At the MACE-MPA-0 (machine-learned potential) level, ordered Si0.5Sn0.5 [#186] ((0001) in-plane biaxial strain of -0.5%) shows an atomic volume of 27 Å³ per atom.
At the LDA level, Cl2I2K2Mg [#139] shows an atomic volume of 29 Å³ per atom.